First-principles data

CaY2S4 in Imma was studied in r2SCAN, where its energy of formation equals -2.4 eV per atom. NaB2AsO6 in P1, No. 1 was studied in r2SCAN, where its energy of formation equals -2.1 eV per atom. Within r2SCAN, K2CoI4 in I-42m is found to have an energy of formation of -1.1 eV per atom. Within PBE, YW2B6 in Immm is found to have an energy of formation of -0.5 eV per atom. La2NI in P63/mmc, No. 194 was studied in r²SCAN+rVV10, where its energy of formation equals -1.5 eV per atom. Ru3La8I4 in R-3m, No. 166 was studied in PBEsol, where its energy of formation equals -0.7 eV per atom. aluminum orthoborate in C2/m, No. 12 was studied in r2SCAN, where its energy of formation equals -2.9 eV per atom. Within HSE06+D3, Bi5O7I in C2/m is found to have an energy of formation of -1.1 eV per atom. CaBi2Te2S2 in R-3m was studied in rev-vdW-DF2, where its energy of formation equals -0.8 eV per atom. GaZnGd in P63mc, No. 186 was studied in r2SCAN, where its energy of formation equals -0.6 eV per atom. Within PBE, sodium tetrafluorobromate(III) in I4/mcm, No. 140 is found to have an energy of formation of -1.6 eV per atom. CaSr2 in P-3m1, No. 164 was studied in PBEsol, where its energy of formation equals 0.0 eV per atom. Within r²SCAN+D4, NbSiS2Br6 in P-1 is found to have an energy of formation of -1.0 eV per atom. HfK2O3 in P63/mcm, No. 193 was studied in r2SCAN, where its energy of formation equals -2.7 eV per atom. Within r²SCAN+U, α-sodium manganese dioxide in C2/m, No. 12 is found to have an energy of formation of -2.0 eV per atom. Within r2SCAN, AlTlO2 in Fd-3m, No. 227 is found to have an energy of formation of -2.3 eV per atom.